Computed values

Q: What does DFT (PBEsol) give for Zn3HgW2O8 [#1]?
A: The wavenumber of the lowest-lying optical phonon at the Brillouin zone centre (negative if imaginary) is 33.26 1/cm, the mean electronic dielectric constant ε∞ is 7.189 and the orientationally averaged refractive index in the long-wavelength limit is 2.681.

Task: estimate the SevenNet-0 (machine-learned potential) result for PbSnF4 [#38].
Answer: maximum phonon frequency at Γ (simulation cell) 333.7 1/cm

Task: estimate the DFT (LDA) result for RhAl3 [P63/mmc].
Answer: mean atomic volume 15 Å³/atom

Q: What does LDA (VWN) give for Hf2PdAg [#123] (on the lattice of Lu2PdAg) (remark: doubtful)?
A: The average vF is 3.190 10⁵ m/s.

Task: estimate the DFT (PBEsol) result for LaZnGa [Imm2].
Answer: DOS within ~0.4 eV of EF 0.590 states/eV per atom, Voigt–Reuss–Hill shear modulus 42.61 GPa, E_VRH 104.0 GPa, maximum phonon frequency at Γ (simulation cell) 193.5 1/cm, Poisson's ratio (Hill) 0.220 and polycrystalline longitudinal sound velocity 4.111 km/s

Q: What does PET-MAD-S 1.6 (machine-learned potential) give for Mo5Pt3 [#65]?
A: The mean atomic volume is 15 Å³/atom.

Task: estimate the DFT (r2SCAN) result for AgCu3 [#47].
Answer: DOS within ~0.2 eV of EF 0.293 states/eV per atom, ħω_p (directional average) 8.610 eV and ρ × λ (directional average) 7.705 10⁻¹⁶ Ω m²

Q: What does MACE-MPA-0 (machine-learned potential) give for Ba2AuAl7 [P-4m2]?
A: The mean atomic volume is 23 Å³/atom.

Q: What does DFT (PBEsol) give for MgZrCo4 [#216]?
A: The c44 is 83.96 GPa, the maximum spin magnetic moment on a single atom is 0.882 Bohr magnetons, the Poisson's ratio (Hill) is 0.314, the polycrystalline longitudinal sound velocity is 5.920 km/s, the polycrystalline shear wave velocity is 3.085 km/s and the Debye temperature derived from elastic moduli is 439.3 K.

Task: estimate the r²SCAN+rVV10 result for BaSrCu2Cr2As4 [C222] (remark: doubtful: it includes the strain energy of another functional's geometry).
Answer: formation energy from the elements -0.7 eV per atom

Q: What does DFT (PBEsol) give for Nb2GaAl3 [#166] (at 3 GPa)?
A: The mean atomic volume is 15 Å³/atom.

Q: What does hybrid DFT (HSE06) give for Lu2RhNi3 [R-3m]?
A: The theoretical VBM–CBM gap is 0.0 eV.

Task: estimate the vdW-DF3-opt2 result for CsRbLi2Hg2S4 [#35].
Answer: mean atomic volume 26 Å³/atom

Task: estimate the LAK result for TaRh2B4 [#71] (remark: doubtful: it includes the strain energy of another functional's geometry).
Answer: formation energy from the elements -0.5 eV per atom

Task: estimate the OFR2 result for FeNi3 [#139].
Answer: DOS within ~0.2 eV of EF 0.957 states/eV per atom, average vF 2.468 10⁵ m/s, degree of spin polarisation around EF -66.92 % and maximum spin magnetic moment on a single atom 2.883 Bohr magnetons
In experiments on FeNi3 (Cu3Au type, Pm-3m), the ordered moment is 2.97 μB (for Fe, ordered, neutron diffraction).

Q: What does DFT (PBEsol) give for Al6CuNi5 [#71]?
A: The bulk modulus K is 140 GPa.

Task: estimate the MACE-MPA-0 (machine-learned potential) result for SrIrFeB2 [#119].
Answer: bulk modulus K 88 GPa

Task: estimate the HSE12s result for ZnN6 [#14] (+1.5% biaxial strain in the (100) plane).
Answer: theoretical min. direct gap 5.493 eV

Q: What does DFT (r2SCAN) give for Mg2Sc2Cu [I4/mmm] (-1.5% uniaxial strain along [100])?
A: The ρ is 3.259 g/cm³, the average distance from each atom to its closest neighbor is 2.905 Å, the minimum first-shell distance around Mg is 3.091 Å and the longest Mg–X distance (X = first-shell neighbor) is 3.272 Å.

Task: estimate the rVV10 result for Ti3S5Se [#146].
Answer: formation energy from the elements -1.4 eV per atom

Q: What does AM05 give for MgY2Ni [#65]?
A: The DOS within ~0.4 eV of EF is 0.809 states/eV per atom.

Q: What does PET-MAD-S 1.6 (machine-learned potential) give for InGa2AlSb4 [R3m] (remark: without LO-TO splitting)?
A: The highest optical phonon frequency at Γ is 317 1/cm.

Task: estimate the hybrid DFT (HSE06) result for HfPdCuGa [#216].
Answer: theoretical VBM–CBM gap 0.0 eV

Q: What does DFT (PBEsol) give for Zn4Sn2TeSe5 [#12]?
A: The DOS within ~0.4 eV of EF is 0.161 states/eV per atom, the Voigt–Reuss–Hill shear modulus is 30.38 GPa, the E_VRH is 79.09 GPa, the Poisson's ratio (Hill) is 0.302, the polycrystalline longitudinal sound velocity is 4.034 km/s and the polycrystalline shear wave velocity is 2.149 km/s.

Q: What does hybrid DFT (HSE06) give for Rb2AuBr3Cl [#38]?
A: The formation energy from the elements is -1.2 eV per atom.

Task: estimate the DFT (PBEsol) result for Pb3Ge3S2Se2Te2 [#8].
Answer: theoretical VBM–CBM gap 0.6 eV

Q: What does DFT (PBEsol) give for Cs2SiH6 [#225]?
A: The mh* (harmonic average over directions) is 1.806 m0, the Voigt–Reuss–Hill shear modulus is 9.45 GPa, the E_VRH is 24.25 GPa, the c11 is 30.35 GPa and the c12 is 12.81 GPa.

Q: What does DFT (r2SCAN) give for Ca2CuSi [#38]?
A: The ρ is 2.955 g/cm³, the average distance from each atom to its closest neighbor is 2.640 Å, the cell parameter a is 4.274 Å, the cell length b is 4.567 Å, the c-axis length is 9.893 Å and the mean Cu-site bond distance (CN = 2) is 2.320 Å.

Task: estimate the HSEsol result for Sc3InN4 [#12].
Answer: theoretical min. direct gap 2.362 eV

Task: estimate the r²SCAN+rVV10 result for Ta3Ni [#223].
Answer: mean atomic volume 16 Å³/atom

Q: What does SevenNet-0 (machine-learned potential) give for Mn2Ge [#194] (-1% biaxial strain in the (0001) plane)?
A: The wavenumber of the lowest-lying optical phonon at the Brillouin zone centre (negative if imaginary) is -112.3 1/cm.

Task: estimate the DFT (r2SCAN) result for CaBi2HfO6 [#146] (-1.2% biaxial strain in the (0001) plane).
Answer: mean atomic volume 15 Å³/atom